Calculated properties

compound	symmetry	system	theory	remark	result
Mg2Zn5S7	R3m	-	PET-OMAD-S (machine-learned potential)	-	lowest optical phonon at the zone centre (negative if imaginary) 32.09 cm⁻¹
LaMnSiN	P4/nmm	non-spin-polarized	HSE12	doubtful: it includes the strain energy of another functional's geometry	energy relative to the ferromagnetic start 1483 meV per Mn atom
Co$_4$Al$_3$Ni$_3$	P3m1	-	PET-OMat-S (machine-learned potential)	-	lowest optical phonon at the zone centre (negative if imaginary) 43.89 cm⁻¹
Ag$_4$CuAuBi$_2$Te$_8$	I$\bar{4}$m2	-	LAK	-	calculated band gap 0.0 eV